Computed values

When a titanium substitutional on aluminum in D03 AlFe₃ (1/8 substitution) is calculated with DFT (PBEsol), the energy of substitution is -0.04 eV.

We ran rev-vdW-DF2 on a niobium substitutional on tantalum in D022 Al₃Ta (I4/mmm) (1/9 substitution) (remark: doubtful: it includes the strain energy of another functional's geometry) and found that its energy of substitution is -0.48 eV.

We ran r2SCAN+D3(BJ) on a hafnium substitutional on lanthanum in Y₃LaO₆ (R3) (1/4 substitution) (remark: doubtful: it includes the strain energy of another functional's geometry) and found that its energy of substitution is 2.07 eV.

We ran HSE06 hybrid DFT on an antimony substitutional on tin (next to 3 Ge and 1 Sn) in Sn₃Ge₅Si₄ (Cm) (1/9 substitution) (remark: doubtful) and found that its energy of substitution is 0.54 eV.

When Mn substituting for Si in 3C-SiC (F-43m) (1 in 16) is calculated with r2SCAN+rVV10 (remark: doubtful: it includes the strain energy of another functional's geometry), the energy of substitution is 2.93 eV.

When a cadmium substitutional on tin in SnAg₂Pd₉ (P4/mmm) (1/4 substitution) is calculated with r2SCAN+D3(BJ)-ATM, the energy of substitution is 0.81 eV.

We ran r2SCAN meta-GGA on a nickel substitutional on rhodium in a sheet of AlRhCl₆ (1/4 substitution) and found that its energy of substitution is 0.57 eV.

We ran DFT (PBEsol) on Zn substituting for Pd (site 2 of 3) in Hf4RhPd3 (Pm) (1 in 12) and found that its energy of substitution is 1.17 eV.

When a sulfur substitutional on tellurium (site 1 of 4) in GaIn₇Te₄Se₄ (Pm) (1/8 substitution) is calculated with HSE06+D3(BJ) (remark: doubtful: it includes the strain energy of another functional's geometry), the energy of substitution is -0.77 eV.

When a gallium substitutional on tin (7-fold site) in Sn₇Co₃ (Im3̄m) (1/28 substitution) is calculated with HSE06 hybrid DFT (remark: doubtful), the energy of substitution is -0.52 eV.

We ran r2SCAN+rVV10 on Os substituting for Fe in ε-FeSi (P213) (1 in 16) and found that its energy of substitution is 0.09 eV.

When Cs substituting for K in FrK2As (Fm-3m) (1 in 16) is calculated with DFT (PBEsol), the energy of substitution is 0.09 eV.